First-principles data

[r²SCAN] magnesium phosphide [Pn-3m], +1.5% biaxial strain parallel to (111): lowest optical phonon frequency at Γ (imaginary shown as negative) = 41.89 cm^-1
[PET-MAD-S 1.6+D3(BJ) (machine-learned potential)] HfZrI₈ [P2]: formation enthalpy = -1.35 eV atom⁻¹
[LDA] Ta₄C₅ [I4/m], +1% biaxial strain parallel to (001): DOS within ~0.2 eV of E_F = 0.372 states/eV per atom
[GGA-PBE] cubic SrTiO3 [Pm-3m]: bulk elastic modulus = 169 GPa [expt.: bulk modulus 174 GPa]
[GGA-PBEsol] Ru₂B₃ [P6₃/mmc], +1% biaxial strain parallel to (0001): DOS within ~0.2 eV of E_F = 0.204 states/eV per atom, strain energy = 3.642 meV/atom, average in-plane stress (tensile positive) = 6.032 GPa
[r²SCAN] BaSrHf2O6 [Cmmm]: cell volume per atom = 14.2 A^3/atom
[GGA-PBE] Sn₂GePb [P-4m2]: cell volume per atom = 34.8 A^3/atom
[GGA-PBE] Fe₃Pb [Fm-3m]: DOS within ~0.2 eV of E_F = 0.966 states/eV per atom, mean magnitude of the group velocity on the Fermi surface = 2.993 10⁵ m/s, spin polarization ratio near the Fermi energy = -51.22 %, largest single-site spin moment (m_max) = 2.680 μ_B
[GGA-PBEsol] Ba₃HfSn₂O₉ [P4/mmm], +1% [110] uniaxial strain: cell volume per atom = 14.2 A^3/atom
[GGA-PBEsol] kesterite-type CZTS, [001], [110] shear strain component = +1.5%: mean nearest-neighbour distance = 2.305 Å, distance from copper to the closest atom in its first coordination shell = 2.279 Å, largest Cu–ligand distance in the first coordination shell = 2.283 Å
[MACE-MPA-0 (machine-learned potential)] Ga₂NAs [P3m1], keeping the Ga₂NP lattice: single-crystal elastic constant C44 = 30.25 GPa
[PET-OMat-S (machine-learned potential)] HgZnSe₂ [P3m1]: bulk elastic modulus = 48 GPa
[LAK] Al₃PAs₂ [I-4m2]: lowest optical phonon frequency at Γ (imaginary shown as negative) = 114.9 cm^-1
[GGA-PBEsol] cubic perovskite YAlO3 [Pm-3m]: hole effective mass (harmonic mean over directions) = 0.736 m0
[PET-OMat-S (machine-learned potential)] Nb₇Fe₆ mu phase (remark: without LO-TO splitting): maximum zone-center phonon frequency (no LO-TO splitting) = 295 cm^-1
[PET-OMat-S (machine-learned potential)] AuCo₂BiO₄ [C2/m] (remark: without LO-TO splitting): maximum zone-center phonon frequency (no LO-TO splitting) = 586 cm^-1
[LDA] La2Mn3AuSi4 [P-4m2], +0.5% biaxial strain in the (001) plane: out-of-plane strain normal to (001) = -0.656 %
[GGA-PBE] PbSiGe₂ [P3m1], +1% biaxial strain parallel to (0001): DOS within ~0.2 eV of E_F = 0.185 states/eV per atom
[GGA-PBE] Co3NiSi8 [Cmmm], +2% biaxial strain in the (010) plane: largest Si–ligand distance in the first coordination shell = 2.369 Å, out-of-plane strain normal to (010) = -2.253 %
[LDA] Mg₄AlNbO₈ [I-4] (remark: doubtful: it includes the strain energy of another functional's geometry): formation enthalpy = -2.96 eV atom⁻¹
[PBE+D3(BJ)] 1T-HfSe2 [P-3m1], +0.75% biaxial strain in the (0001) plane: strain energy = 0.836 meV/atom, average in-plane stress (tensile positive) = 1.029 GPa
[GFN1-xTB (tight binding)] In2PAs [P3m1]: cell volume per atom = 27.2 A^3/atom
[PET-OMat-S (machine-learned potential)] Co₃NiSn₄ [R3]: Hill-averaged shear modulus G_H = 44.73 GPa, polycrystalline Young's modulus (Hill) = 118.9 GPa, single-crystal elastic constant C11 = 177.4 GPa, single-crystal elastic constant C12 = 83.11 GPa, single-crystal elastic constant C13 = 86.62 GPa, single-crystal elastic constant C33 = 178.1 GPa
[r²SCAN] In₃NAs₂ [P3m1], keeping the In₃NP₂ lattice: mean nearest-neighbour distance = 2.357 Å, mean distance d_avg of the 4 nearest atoms from the As site = 2.523 Å